V4Ni12Cu3Zn (P4mm, No. 99) by r2SCAN -> magnetic moment 0.0 μB/atom
CsB2C4N (Amm2, No. 38) by r²SCAN+rVV10 -> magnetic moment 0.0 μB/atom
LiHf2ZrRu2Ir3Al2Si (Imm2, No. 44) by r2SCAN -> magnetic moment 0.0 μB/atom
CuMg23Mo7ReN32 (P1, No. 1) by r²SCANh -> magnetic moment 0.0 μB/atom
BaPa2O6 (Pnma, No. 62) by r2SCAN -> magnetic moment 0.0 μB/atom
NiThO (P4/mmm, No. 123) by r2SCAN -> magnetic moment 0.0 μB/atom
NiIn (C2/m, No. 12) by r2SCAN -> magnetic moment 0.0 μB/atom
LiB6N4 (P-3) by r2SCAN (remark: the magnetic order is undecided) -> magnetic moment 0.0 μB/atom
KFeSiO4 (Cc) by r²SCAN+U -> magnetic moment 0.0 μB/atom
Co2RhPt2 (I4/mmm) by r2SCAN -> magnetic moment 1.2 μB/atom
Cu6IrO8 (C2/m, No. 12) by r2SCAN (remark: the magnetic order is undecided) -> magnetic moment 0.1 μB/atom
Ti2W3O13 (C2221, No. 20) by r²SCAN+U -> magnetic moment 0.0 μB/atom
MgZr4N5 (I4/m, No. 87) by r2SCAN -> magnetic moment 0.0 μB/atom
HfTiCN (R-3m, No. 166) by PBEsol -> magnetic moment 0.0 μB/atom
MnSc2O4 (Fd-3m, No. 227) by r²SCAN+U+rVV10 -> magnetic moment 0.0 μB/atom
AgCu2Ga3O6 (P63/mmc, No. 194) by HSE06 -> magnetic moment 0.0 μB/atom
MgAl3 (P63/mmc) by r2SCAN -> magnetic moment 0.0 μB/atom
Cu2MgSiTeSe3 (Cm, No. 8) by r2SCAN -> magnetic moment 0.0 μB/atom
Ti2InBi (P4/nmm, No. 129) by r2SCAN -> magnetic moment 0.0 μB/atom
Sr4BiSe2I (I4/mmm, No. 139) by HSEsol -> magnetic moment 0.0 μB/atom
LiTiSi (P63/mmc, No. 194) by r2SCAN -> magnetic moment 0.0 μB/atom
AcP (P63/mmc) by HSE06 -> magnetic moment 0.0 μB/atom
SnPO4 (C2, No. 5) by r2SCAN -> magnetic moment 0.0 μB/atom
In17Mo2TcSbO36 (P1, No. 1) by r2SCAN (remark: the magnetic order is undecided) -> magnetic moment 0.1 μB/atom
Ba2NiPtO6 (Fm-3m) by r²SCAN+U -> magnetic moment 0.4 μB/atom
CsRbWMo2Tc3Sb3Se3 (P21/m, No. 11) by r²SCAN+rVV10 (remark: the magnetic order is undecided) -> magnetic moment 0.0 μB/atom
hexagonal beryllium nitride by HSE06 -> magnetic moment 0.0 μB/atom
K2Sc9Te10 (P-3m1, No. 164) by r²SCAN+rVV10 -> magnetic moment 0.0 μB/atom
Cu2SeS (I-42d, No. 122) by PBEsol -> magnetic moment 0.0 μB/atom
Sc3Ti4WN8 (Cm, No. 8) by r2SCAN -> magnetic moment 0.0 μB/atom
LiTb4Ni (Cmc21, No. 36) by r2SCAN (remark: 4f moments left out) -> magnetic moment 0.1 μB/atom
RbPt8Si8 (P422, No. 89) by r2SCAN -> magnetic moment 0.0 μB/atom